Calculated properties

formula, symmetry, functional, heat of formation [eV per atom]
AgIn, "C2/m, no. 12", DFT (PBE), 0.0